DFT results

## hexagonal MnS [P63/mmc], P = 15 GPa
DFT-LDA results
density of states N(E) averaged over approximately E_F ± 0.2 eV: 0.358 states/eV per atom
mean Fermi velocity ⟨v_F⟩: 2.734 10⁵ m/s
max. atomic spin moment m_s: 2.767 μB
experiment: MnS (α, Fm-3m) at ambient pressure: ordered moment 5 μB (for Mn, 4.2 K)